DFT results

| formula | theory | remark | result |
|---|---|---|---|
| Ni monomer at a step with a close-packed edge row on Ni(100) | RPBE | the same calculation in r2SCAN+rVV10 missed its lab check on barriers | upper-terrace diffusion barrier (hopping) 0.713 eV; E<sub>a</sub> for hopping along the step foot 0.404 eV; step-descent barrier by hopping, from the upper step edge 0.970 eV; Ehrlich–Schwoebel barrier for hopping (step-descent saddle energy minus terrace saddle energy) 0.268 eV; step-down diffusion barrier via atomic exchange, relative to the upper-edge site 0.816 eV; E<sub>ES</sub> (exchange), descent saddle relative to terrace saddle 0.113 eV |
| a single Ni adatom at a B step (with a triangular microfacet) of Pt(111) | DFT-PBEsol | the same calculation in r2SCAN+rVV10 missed its lab check on barriers | upper-terrace diffusion barrier (hopping) 0.250 eV; E<sub>a</sub> for hopping along the step foot 0.388 eV; step-descent barrier by hopping, from the upper step edge 0.621 eV; Ehrlich–Schwoebel barrier for hopping (step-descent saddle energy minus terrace saddle energy) 0.308 eV; step-down diffusion barrier via atomic exchange, relative to the upper-edge site 0.698 eV; E<sub>ES</sub> (exchange), descent saddle relative to terrace saddle 0.386 eV |
| single Zr adatom at a type-A step edge (square microfacet) of Ru(0001) | DFT-PBEsol | the same calculation in r2SCAN+rVV10 missed its lab check on barriers | upper-terrace diffusion barrier (hopping) 0.321 eV; E<sub>a</sub> for hopping along the step foot 0.569 eV; step-descent barrier by hopping, from the upper step edge 0.701 eV; Ehrlich–Schwoebel barrier for hopping (step-descent saddle energy minus terrace saddle energy) 0.848 eV; step-down diffusion barrier via atomic exchange, relative to the upper-edge site 0.431 eV; E<sub>ES</sub> (exchange), descent saddle relative to terrace saddle 0.578 eV |
| isolated Hf adatom at the B-type step (triangular microfacet) on Cu(111) | DFT-PBEsol | the same calculation in r2SCAN+rVV10 missed its lab check on barriers; the adatom is metastable, as it's lower once it enters or rearranges the surface | upper-terrace diffusion barrier (hopping) 0.056 eV; E<sub>a</sub> for hopping along the step foot 0.224 eV; step-descent barrier by hopping, from the upper step edge 1.165 eV; Ehrlich–Schwoebel barrier for hopping (step-descent saddle energy minus terrace saddle energy) 1.108 eV; step-down diffusion barrier via atomic exchange, relative to the upper-edge site 0.053 eV; E<sub>ES</sub> (exchange), descent saddle relative to terrace saddle -0.003 eV |
| single Al adatom at a B-type step on Al(111) with Zn in every other edge site | DFT-PBEsol | the same calculation in r2SCAN+rVV10 missed its lab check on barriers; the adatom is metastable, as it's lower once it enters or rearranges the surface; the added element's arrangement is assumed | upper-terrace diffusion barrier (hopping) 0.110 eV; E<sub>a</sub> for hopping along the step foot 0.382 eV; step-descent barrier by hopping, from the upper step edge 0.153 eV; Ehrlich–Schwoebel barrier for hopping (step-descent saddle energy minus terrace saddle energy) 0.043 eV; step-down diffusion barrier via atomic exchange, relative to the upper-edge site 0.205 eV; E<sub>ES</sub> (exchange), descent saddle relative to terrace saddle 0.095 eV |
| single Au adatom at a type-A step edge (square microfacet) of Rh(111) | RPBE | the same calculation in r2SCAN+rVV10 missed its lab check on barriers | upper-terrace diffusion barrier (hopping) 0.106 eV; E<sub>a</sub> for hopping along the step foot 0.333 eV; step-descent barrier by hopping, from the upper step edge 0.166 eV; Ehrlich–Schwoebel barrier for hopping (step-descent saddle energy minus terrace saddle energy) 0.042 eV; step-down diffusion barrier via atomic exchange, relative to the upper-edge site 0.824 eV; E<sub>ES</sub> (exchange), descent saddle relative to terrace saddle 0.700 eV |
| single In adatom at a type-A step edge (square microfacet) of Ir(111) | RPBE | the same calculation in r2SCAN+rVV10 missed its lab check on barriers | upper-terrace diffusion barrier (hopping) 0.040 eV; E<sub>a</sub> for hopping along the step foot 0.421 eV; step-descent barrier by hopping, from the upper step edge 0.000 eV; Ehrlich–Schwoebel barrier for hopping (step-descent saddle energy minus terrace saddle energy) -0.022 eV |
| single In adatom at a close-packed step of fcc Co(100) | r2SCAN+rVV10 | this method missed its lab check on barriers; the program warned about an electronic state | upper-terrace diffusion barrier (hopping) 0.285 eV; step-descent barrier by hopping, from the upper step edge 0.361 eV; Ehrlich–Schwoebel barrier for hopping (step-descent saddle energy minus terrace saddle energy) 0.172 eV; step-down diffusion barrier via atomic exchange, relative to the upper-edge site 0.765 eV; E<sub>ES</sub> (exchange), descent saddle relative to terrace saddle 0.576 eV |